DFT results

Within DFT-r2SCAN, Pt2Mo-type MoNi2 (-1.5% biaxial strain in the (001) plane) is found to have a volume of 11.8 Å^3/atom. Within DFT-PBEsol, NaScCu2Cl6 (space group R-3, rhombohedral) is found to have a theoretical band gap Eg of 1.95 eV. Cs2Al2P2S (space group C2/m, monoclinic) was studied in DFT-HSE06, where its theoretical band gap Eg equals 2.58 eV. HgZn4Se2Te3 (space group R3m, rhombohedral) (-1.2% uniaxial strain along [11-20]) was studied in DFT-PBEsol, where its lowest zone-centre optic mode frequency (negative when imaginary) equals 18.47 1/cm.